RPBE//r2SCAN+rVV10 predicts that the reaction Hf* + 4 F* + 2 H(Me2amd)(g) → HfF2(Me2amd)2(g) + 2 HF(g) (Me2amd = N,N'-dimethylacetamidinate) at the added Hf atom (originally bonded to 6 F) on HfF4(100) with one added HfF4 unit (1.52 nm² cell) (remark: r2SCAN+rVV10 missed its lab check on which materials etch) has an energy of the overall reaction per atom removed of 1.10 eV. PBEsol on r2SCAN geometries gives vacancy-mediated migration of silicon in Mo3Al (space group Pm-3n) (starting from an Si_Mo–V_Mo pair, whose minimum-energy arrangement puts Si on the Al sublattice) (remark: the same calculation in r2SCAN missed its lab check; an upper bound) a Q at fixed vacancy concentration of 1.66 eV. r2SCAN+rVV10 predicts that a single Au adatom at a B step (with a triangular microfacet) of Ru(0001) (remark: this method missed its lab check on barriers; the slab's magnetism may be an artefact) has an edge-diffusion activation barrier at the lower step edge (hop mechanism) of 0.489 eV. PBEsol predicts that the band of the Si-O stretch of O bonded to Hf and Si (one mode per cell) at the reacting site after the step O-H* + SiMe3(NMe2) → O-SiMe3* + HNMe2 on amorphous HfO2 surface model (OH coverage = 6.7 nm⁻²) (1.2 nm² surface cell) (remark: not checked against measurements; one small patch, and a learned potential made the glass; the product may have lower forms) has an out-of-plane IR intensity per cell of 300 km/mol. rev-vdW-DF2 gives the band of the O-H stretch of weakly hydrogen-bonded OH bonded to Si (the 3rd highest in wavenumber of 3 such; one mode per cell) at the reacting site after the step O-H* + HfI4 → O-HfI3* + HI on hydroxylated α-cristobalite SiO2(101) (single silanols, 4.9 OH/nm²) (1.6 nm² surface cell) (remark: such values missed their lab check in r2SCAN+rVV10; the product may have lower forms) a harmonic frequency of 3459 1/cm. G0W0@ωB97X-D3(BJ)//ωB97X-D3(BJ) predicts that gaseous C7F8 (name: octafluorotoluene) has an E_B of occupied level 1 (numbered from the HOMO, degenerate levels grouped) of 10.2 eV, an E_B of occupied level 2 (numbered from the HOMO, degenerate levels grouped) of 10.6 eV, an E_B of occupied level 3 (numbered from the HOMO, degenerate levels grouped) of 13.4 eV, an E_B of occupied level 4 (numbered from the HOMO, degenerate levels grouped) of 14.4 eV, an E_B of occupied level 5 (numbered from the HOMO, degenerate levels grouped) of 15.6 eV and an E_B of occupied level 6 (numbered from the HOMO, degenerate levels grouped) of 16.0 eV. r2SCAN gives an unsupported 1.48-nm-thick nanosheet with (0001) faces, made of vanadium disilicide (space group P6222) (number of atomic layers N = 7) (remark: this method missed its lab check on elements' work functions; magnetic here, unlike the bulk, perhaps spuriously) a work function of 4.07 eV. ωB97M-V/C-PCM//B3LYP-D4 predicts that Ge–Ge bond rupture on HF2⁻ attack in aqueous medium (germanium represented by the cluster Ge(GeH3)(OH)F–GeH3) (with 3 extra explicit water molecules and 1 M etchant, via an associative route) (remark: this method missed its lab check) has a relative Gibbs energy of the pre-reactive complex (25 °C, separated reactants as zero) of 21.7 kJ/mol, a G_rel of the 1st intermediate (adduct, T = 25 °C, referenced to separated reactants) of 16.1 kJ/mol, a free energy of intermediate 2, with the bond cleaved and a new group on the centre, relative to the isolated reactants at 25 °C of 116.1 kJ/mol, a G_rel of the 3rd TS (H transfer, T = 25 °C, zero at separated reactants) of 128.0 kJ/mol and a ΔG(separated reactants → product complex) at 25 °C of -12.6 kJ/mol. rev-vdW-DF2 gives SiH3SiHSiH3 adsorbed on Si-terminated TaSi2(10-12) precovered with 15.7 F per nm² (1.53 nm² cell) (remark: this method missed its lab check on clean surfaces; the surface itself rearranges; the layer rearranges into a lower form than its reference; an adsorbate has partly split; an adsorbed state may be short-lived; the search may have missed a lower arrangement of the layer; may include a further rebuilding of the surface) a ΔΔE_ads vs. clean surface (positive = weaker binding) of 1.42 eV. DD-PBE0 on HSE06 geometries predicts that the aluminum-fluorine pair (Al_Si–F_i) in 4H-silicon carbide (4H structure, defect charge -1, electron spin 1/2, hexagonal silicon lattice position, roughly C1 symmetry) (remark: this charge is never the stable one) has a spin population summed over all Al atoms of 0.05 electrons, a spin population summed over all C atoms of 0.84 electrons, a spin population summed over all F atoms of 0.07 electrons and a spin population summed over all Si atoms of 0.05 electrons. r2SCAN on HSE06 geometries gives the carbon-hydrogen pair (C_Ge–H_i) in germanium (at the measured lattice, charge 0, spin 1/2, about C3v symmetry, nucleus: Ge with 4 Ge at 2.44 to 2.45 Å, 5.98 Å from the atom with the most spin, mean of 3 alike) (remark: the isotropic part lacks core polarization) an isotropic ⁷³Ge hyperfine constant of -11.7 MHz and a ⁷³Ge axial hyperfine parameter b (defined by A∥ = a + 2b) of -1.25 MHz. PBE0-D3(BJ)//ωB97X-D3(BJ) predicts that the gas-phase oxidative addition Ir(acac)(cod) + N2H4 → Ir(acac)(NH2)2(cod) (acac: acetylacetonate, cod: 1,5-cyclooctadiene) (remark: the same calculation in ωB97M-V missed its lab check on activation energies; spin-contaminated) has an enthalpy of the singlet transition state relative to the separated reactants at 298 K of 169.2 kJ/mol. optB88-vdW//rev-vdW-DF2 predicts that HCOO adsorbed on Rh(111) precovered with 1.3 acac per nm² (1.57 nm² cell, acac: acetylacetonate) (remark: the same calculation in rev-vdW-DF2 missed its lab check on clean surfaces; the clean surface's cell may differ in width) has a ΔΔE_ads vs. clean surface (positive = weaker binding) of -0.15 eV. LDA predicts that perovskite BaZrO3 with 2 Gd for Ba and 1 Ba vacancy in 8 formula units (lowest arrangement found, stress-free, space group Pmm2, pseudocubic axes a ≤ b ≤ c) (remark: the same calculation in r2SCAN+rVV10 missed its lab check) has a soft-mode frequency ω_s in the a direction of 240 1/cm, a soft phonon frequency for polarization along b of 203 1/cm, a soft-mode frequency (E ∥ c) of 142 1/cm, a relative weight of the soft mode in the phonon part of the permittivity (E ∥ a) of 0.21, a soft-mode fraction of the ionic dielectric constant along b of 0.13 and a soft-mode dielectric strength normalised to the sum over all polar phonons (E ∥ c) of 0.11. r2SCAN predicts that an O atom (bonded to 1 In and 2 Ga; 2.70 Å from the defect) at interstitial H (charge -1; as H on metal; nearest metals Ga at 1.5 Å, In at 2.5 Å, Ga at 2.6 Å, Ga at 3.1 Å and In at 3.4 Å) in amorphous InGaO_x (In/Ga = 2/1) (remark: not checked against measurements; a learned potential made the glass; usually not the lowest form at this charge; includes a lasting rearrangement of the glass; without the cell's charged background, about 0.2 eV higher per unit of positive charge; with the core hole its sign may differ) has an initial-state O 1s core-level shift (CLS) from the mean O binding energy in the defect-free film of 0.13 eV and an O 1s binding energy shift without final-state effects, relative to the same atom in the absence of the defect of 0.00 eV. HSE06 ΔSCF on r2SCAN+rVV10 geometries gives an N atom (in a molecule with no bond to the surface; bonded to 2 C and Zr; accepting an H bond from O; one of 3 alike) of intact adsorbed ZrCp(NMe2)3 on hydroxylated α-Al2O3(0001), with 15.3 bridging OH per nm² (coverage 0.73 per nm²) (remark: not checked against measurements) a N 1s CLS relative to gas-phase ZrCp(NMe2)3 reference (N bonded to 2 C and Zr, mean over 3 atoms) of -0.98 eV. harmonic transition-state theory on r2SCAN+rVV10//rev-vdW-DF2 gives CH3OH(ads) → CH2OH(ads) + H(ads) on Ir(211) at a CO precoverage of 9.1 nm⁻² (supercell area of 1.09 nm²) (remark: the same calculation in rev-vdW-DF2 missed its lab check on clean surfaces' barriers) a decadic logarithm of the forward rate coefficient in s⁻¹ at 200 °C of 4.2, a decadic logarithm of the forward rate coefficient in s⁻¹ at 300 °C of 5.6, a decadic logarithm of the forward rate coefficient in s⁻¹ at 400 °C of 6.6 and a log10 of the reactive sticking probability at 300 °C, assuming no blocking by the layer of -3.9. HSE06 gives N on O's site next to Sn on Ga's site in β-Ga2O3 (space group C2/m) (charge +1, spin 1/2, on the Ga site with 6 O at a mean 2.00 Å and the O site with 3 Ga at a mean 1.87 Å, about Cs symmetry, nucleus: Ga with 6 O at 1.93 to 2.09 Å, 3.42 Å from the atom with the most spin) a ⁶⁹Ga quadrupolar coupling constant C_Q of 9.74 MHz, an asymmetry of the EFG tensor of 0.85, an atomic spin population (Voronoi partitioning) of -0.001 electrons and a net p-electron spin within the atom's projector augmented-wave sphere of -0.001 electrons. LDA predicts that orthorhombic Pca2_1 Hf0.5Zr0.5O2 doped with Si on 3.12% of the cation sites, with uncompensated vacancies on 3.12% of the O sites (stress-free, one SQS (Zr16Hf15SiO62), homogeneous switching, polar layers become spacers and spacers become polar) (remark: not checked against measurements) has an energy difference between the reversed and initial states at fixed dopant positions of 19.9 meV per formula unit and a spontaneous polarisation along c, taken as half the switched charge of 55.5 μC/cm2. rev-vdW-DF2 gives AlI3 adsorbed on the ZrAl3(110) surface, D0₂₃ structure, Al-terminated (remark: this method missed its lab check on binding energies; some starts fell apart, so it may be short-lived) an adsorption free energy in the harmonic approximation at 200 °C and 10 Pa of -1.22 eV, an adsorption free energy in the harmonic approximation at 300 °C and 10 Pa of -0.95 eV and an adsorption free energy in the harmonic approximation at 400 °C and 10 Pa of -0.69 eV. r2SCAN+rVV10 gives the reaction C2H5* + H* → C2H6(g) (recombinative desorption) at an adatom and the nearest rest atom (N-C2H5 and In-H) on otherwise H-covered InN(0001)-2×2 with N adatoms (1.30 nm² cell) (remark: not checked against measurements; a structure isn't fully relaxed) a ΔE to the non-interacting products (reaction energy) of 1.80 eV and an E_des of the gaseous product of 0.38 eV. ωB97M-V/C-PCM//B3LYP-D4 gives the aqueous cleavage of the Si-Sb bond of Si(OH)3-SbH2 (a cluster model of antimony-doped silicon) by F⁻ (with 3 extra explicit water molecules and 1 M etchant, via an associative route) (remark: this method missed its lab check; the change with temperature is unreliable) a log10 k (Eyring, per bond, k in s⁻¹, 80 °C, 1 M etchant) of 6.3. HSE06 predicts that an osmium-for-indium substitution (Os_In) in bixbyite indium oxide (charge +2, spin 3/2, on the In site with 6 O at a mean 2.18 Å, about S6 symmetry, nucleus: In with 6 O at 2.11 to 2.24 Å, 3.86 Å from the atom with the most spin, mean of 6 alike) (remark: the isotropic part lacks core polarization) has a Fermi contact hyperfine parameter a of ¹¹⁵In of 9.04 MHz and an axial hyperfine parameter b for indium-115 (with A∥ = a + 2b) of 0.77 MHz. DD-r2SCAN gives an aluminum-on-nitrogen antisite (Al_N) in aluminum nitride (M_tot = 0 μ_B at q = +4, M_tot = 1 μ_B at q = +3) (remark: the same atoms are lower as another defect; one charge is never the lowest (negative U); an unsure charge correction; one vibration describes it poorly; such barriers missed their lab check, and real ones can be far lower) an electron capture barrier from Marcus theory (initial charge state +4) of 0.95 eV, a classical hole-capture energy barrier from the crossing of the configuration-coordinate curves, initial charge +3 of 1.26 eV and an activation barrier for capture of a hole at charge +3, Marcus model of 0.49 eV. harmonic transition-state theory on RPBE//rev-vdW-DF2 gives the reaction Si2Cl6* → 2 SiCl3* on Si-terminated CoSi2(111) precovered with 1.8 PF3 per nm² (1.12 nm² cell) (remark: a lower path, on which other bonds change too, may exist; only an estimate, as no saddle converged; may be too fast, as any rise to the separated fragments isn't counted) a log10 of the reactive sticking probability at 300 °C, assuming no blocking by the layer of -36.7. optB88-vdW//rev-vdW-DF2 predicts that the reaction 2 Cu(s) + H2O2(g) → Cu2O(s) + H2O(g) (remark: not checked against measurements) has a ΔE_el for the reaction of -2.62 eV, a ΔG_rxn (200 °C, each gas at 1 bar) of -2.61 eV, a ΔG_rxn (300 °C, each gas at 1 bar) of -2.60 eV and a ΔG_rxn (400 °C, each gas at 1 bar) of -2.60 eV. PBE0-D3(BJ) on r2SCAN+rVV10 geometries gives one Kr atom in organosilicate glass (SiCOH) with one methyl group to each Si (modelled as Si22C22O33H66) (at one cell's lowest site, centred 2.14 Å from the nearest atom of the undisturbed glass, closest contact Kr to H 2.91 Å) (remark: not checked against measurements; the glass is a bond-switching model) a ΔE_sol (free gas → dissolved state, negative if exothermic) of -0.20 eV. ωB97M-V/SMD//B3LYP-D4 predicts that the aqueous cleavage of the Ge-Ge bond of GeH3-GeH3 (a cluster model of germanium) by OH⁻ with N(CH3)4⁺ (direct mechanism with no adduct intermediate, 3 additional explicit waters, preformed etchant complex at 1 mol/L) (remark: this method missed its lab check; a structure keeps a stray imaginary mode; ωB97M-V's barriers for Ge and SiGe are far above those from measured etch rates) has a gas-phase ΔE_el part of the activation Gibbs energy at 25 °C of 20.1 kJ/mol, a contribution of implicit solvation to the free energy of activation at 25 °C of 35.8 kJ/mol, a zero-point vibrational energy (ZPVE) contribution to the Gibbs energy of activation at 25 °C of -5.0 kJ/mol, a thermal enthalpy term ΔH‡_therm of the Gibbs energy of activation at 25 °C of 0.4 kJ/mol and an entropy term (-TΔS) of the free energy barrier at 25 °C of 48.4 kJ/mol. LAK on r2SCAN geometries predicts that C_N-doped cubic BN (F-43m) at 6.25% N-site occupancy (5.3×10^21 cm^-3) (periodically repeated neutral dopants, lattice constants fixed at the undoped r2SCAN values, no SOC) (remark: not checked against measurements) has a hole–dopant coupling strength (RMS matrix element × cell volume, Δk = 1.23 Å⁻¹, 0.47 eV from the VBM) of 79 eV Å³. HSE06 ΔSCF on r2SCAN geometries gives a Zn atom (with a share of the trapped electrons; neighbours O at 2.02, 2.05 and 2.19 Å; nearest metal Zn at 2.45 Å; 3.25 Å from the defect) at an O vacancy holding one H (charge -1; as H on metal; the missing O was bonded to 2 Ga and 1 Zn; nearest metals Ga at 1.6 Å, Zn at 2.0 Å, Ga at 2.9 Å, Zn at 3.0 Å and Zn at 3.3 Å) in amorphous Ga-Zn oxide (Ga:Zn = 1:5) (remark: not checked against measurements; a learned potential made the glass; metals trap two of the electrons, and in HSE06 such forms are almost never as stable as charge +1; without the cell's charged background, about 0.2 eV higher per unit of positive charge) a ΔBE(Zn 2p) relative to the Zn mean in the defect-free film of -0.06 eV. harmonic transition-state theory on optB88-vdW//rev-vdW-DF2 predicts that the reaction AlH(EtCp)* → AlH* + (EtCp)* on Al/Co-terminated CoAl(110) (remark: the same calculation in rev-vdW-DF2 missed its lab check on barriers; an adsorbate's ring lies on the surface, and has nearly left its metal; no saddle, and the path may rise further) has a decadic logarithm of the forward rate coefficient in s⁻¹ at 200 °C of 5.7, a decadic logarithm of the forward rate coefficient in s⁻¹ at 300 °C of 7.0 and a decadic logarithm of the forward rate coefficient in s⁻¹ at 400 °C of 8.0. RPBE//rev-vdW-DF2 predicts that an adlayer of vtms on Al/Cu-terminated η2-CuAl(001) (axes b < c < a) (1.48 nm² cell, vtms: vinyltrimethylsilane, SiC5H12) (remark: not checked against measurements) has an adsorption energy per adsorbate averaged over the adlayer, 0.7 per square nanometre, negative if bound of -0.63 eV, an adsorption energy per adsorbate averaged over the adlayer, 1.4 per square nanometre, negative if bound of -0.51 eV, an adsorption energy per adsorbate averaged over the adlayer, 2.0 per square nanometre, negative if bound of -0.40 eV and an adsorption energy per adsorbate averaged over the adlayer, 2.7 per square nanometre, negative if bound of -0.05 eV.